Calculated properties

We ran r2SCAN on IrCuAl4 in R-3m and found that its D(E) averaged from about 0.4 eV below to about 0.4 eV above EF is 0.345 states/eV per atom.
We ran PBE on the (110) surface of TiSnS4 in Imma (5.1 Å film) and found that its electron affinity is 5.2 eV.